DFT results

Crystal; Space group; Case; Functional; Mean distance to the nearest neighbour [Å]; Mean distance from the Ag site to its 12 nearest neighbours [Å]
AgPdRhZr; Pmmm, #47; with the lattice vectors of ZrRhPdCu; DFT-r2SCAN; 2.692; 2.781